Task: estimate the rev-vdW-DF2 result for Ir at the Ta position (IrTa) (13-fold site) in Ta2Se in P4/nmm (1/16 substitution).
Answer: density of states N(E) averaged over approximately EF ± 0.4 eV 0.552 states/eV per atom

Task: estimate the HSE06 result for Se substituting for Br (site 2 of 3) in CsRbLi2Br4 in Amm2 (1 in 16).
Answer: a 7.828 Å, unit-cell edge length b 4.451 Å, c lattice constant 15.55 Å, mean dopant-site bond length (CN = 2) 2.632 Å and relative change in mean atomic volume 0.499 %

Task: estimate the GGA-PBEsol result for the UIrSn (10-10) surface in P-62m (film 12.6 angstroms in thickness).
Answer: density of states N(E) averaged over approximately EF ± 0.2 eV 1.989 states/eV per atom, spin polarization around the Fermi energy 83.49 % and largest atomic spin magnetic moment 2.061 μB

Q: What does r²SCAN+rVV10 give for the ScZr2Ni2 (100) surface in P4/mbm (film 7.3 angstroms in thickness)?
A: The electron work function is 3.90 eV.

Task: estimate the mTASK result for the (001) surface of GaS in Pnnm (10.9 Å film).
Answer: electron affinity χ 3.26 eV

Task: estimate the r²SCAN+rVV10 result for the Fe4Pt (110) surface in I4/m (film 13.8 angstroms in thickness).
Answer: electron work function 3.82 eV

Q: What does LDA give for Ca4AuSnN2 in Amm2?
A: The density of states N(E) averaged over approximately EF ± 0.2 eV is 0.292 states/eV per atom.

Q: What does GAM give for Ba2Ag2SeTeF2 in P4mm?
A: The computed Eg is 1.52 eV.

Task: estimate the LDA result for the IrCo4Al5 (010) surface in Cmmm (film 10.1 angstroms in thickness).
Answer: electron work function 4.93 eV

Task: estimate the r²SCAN+D3(BJ) result for a two-dimensional crystal of Ti2PSe2 in R-3m (3 monolayers).
Answer: electron work function 5.44 eV

Task: estimate the HSE06 result for CuAgP2Se2 in Pmc2_1 (remark: doubtful: it includes the strain energy of another functional's geometry).
Answer: enthalpy of formation -0.14 eV atom⁻¹

Task: estimate the GGA-PBEsol result for a neutral Al-site vacancy (VAl) (11-fold site) in Ag2Cu3Al8 in Cmmm (26 atoms per supercell, pure elements as reference).
Answer: E_form 0.46 eV

Task: estimate the PBEsol+DMFT result for P at the O position (PO) in niobium monoxide in Pm-3m (16.7% P doping).
Answer: long-time d-shell moment in the paramagnet (maximum over sites) 0.158 μB and highest instantaneous on-site magnetic moment of the d electrons 1.633 μB

Q: What does HSE06 give for Se at the Br position (SeBr) (5-fold site) in K2NiBr5 in I4mm (1/20 substitution)?
A: The computed gap between the highest occupied and lowest unoccupied levels is 0.872 eV, the total spin magnetic moment of the cell is 3 μB and the largest atomic spin magnetic moment is 1.227 μB.

Task: estimate the HSE03 result for P at the N position (P_N) (site 2 of 3) in Ti3VCN3 in R3m (1/12 substitution).
Answer: density of states N(E) averaged over approximately EF ± 0.4 eV 0.318 states/eV per atom

Task: estimate the r²SCAN+rVV10 result for a neutral Se-site vacancy (VSe) (site 2 of 2) in scandium(III) selenide in C2/c (30-site supercell, μ_Se at the Se-rich limit) (remark: doubtful: it includes the strain energy of another functional's geometry).
Answer: E_form 4.09 eV

Q: What does HSE06+D3(BJ) give for Ta2MoVS8 in Pmm2 (remark: doubtful: the cell isn't fully relaxed)?
A: The density of states N(E) averaged over approximately EF ± 0.4 eV is 0.174 states/eV per atom, the spin polarization around the Fermi energy is 5.26 % and the largest atomic spin magnetic moment is 1.415 μB.

Task: estimate the HSE06 result for the Ir4CuGa3 (100) surface in I4/mmm (film 8.5 angstroms in thickness).
Answer: electron work function 5.01 eV

Q: What does MACE-MPA-0 (machine-learned potential) give for TaW5Mo in Fmm2?
A: The average volume per atom is 16.3 A^3/atom.

Task: estimate the r²SCAN result for V5Re6Si in Cmmm.
Answer: average volume per atom 13.7 A^3/atom

Q: What does SOGGA give for Cl substituting for Se (site 1 of 2) in Li2BaSiSSe3 in Cm (1 in 12) (remark: doubtful)?
A: The computed width of the largest electronic gap close to EF is 1.301 eV.

Task: estimate the HSE06 result for the Ni3Fe (0001) surface in P6_3/mmc (film 8.0 angstroms in thickness) (remark: doubtful: the run may have ended in a false, metastable or unconverged electronic or spin state).
Answer: density of states N(E) averaged over approximately EF ± 0.2 eV 0.204 states/eV per atom and spin polarization around the Fermi energy 39.93 %

Q: What does r²SCAN+SOC give for Sn at the As position (SnAs) (site 2 of 2) in ordered InAs0.75Sb0.25 in Pmm2 (1/12 substitution)?
A: The substitutional energy is 1.41 eV.

Q: What does r²SCAN+SOC give for ordered HfAs0.5P0.5 in R3m (remark: doubtful: it includes the strain energy of another functional's geometry)?
A: The enthalpy of formation is -1.30 eV atom⁻¹.

Q: What does rev-vdW-DF2 give for Hf2Fe2IrRhAl2 in P-4m2?
A: The density of states N(E) averaged over approximately EF ± 0.4 eV is 0.253 states/eV per atom.

Task: estimate the EAM (force field) result for WCo in R-3m.
Answer: average volume per atom 14.4 A^3/atom

Q: What does MACE-MPA-0 (machine-learned potential) give for Ga at the Sn position (GaSn) (3-fold site) in SnSTe in R3m (1/8 substitution)?
A: The substitutional energy is -0.04 eV.

Task: estimate the GGA-PBEsol result for neutral interstitial Hf (Hf_i) in vacancy-ordered double perovskite rubidium hafnium chloride (36 atoms per supercell, pure elements as reference).
Answer: E_form 3.87 eV

Q: What does HSE06 give for Zn2Sn2PAs3 in C2?
A: The computed width of the largest electronic gap close to EF is 0.910 eV and the computed gap between the highest occupied and lowest unoccupied levels is 0.910 eV.

Q: What does GGA-PBEsol give for CoCuAl in F-43m?
A: The density of states N(E) averaged over approximately EF ± 0.4 eV is 1.095 states/eV per atom.

Q: What does AM05 give for a neutral Ag-site vacancy (VAg) (site 4 of 7) in AuAg12Sn3 in Amm2 (32-atom supercell)?
A: The density of states N(E) averaged over approximately EF ± 0.4 eV is 0.300 states/eV per atom.

Q: What does r²SCAN give for a neutral O interstitial defect (O_i) in Na2PdH4 in I4/mmm (28-atom supercell)?
A: The largest atomic shift in the host crystal is 1.139 Å.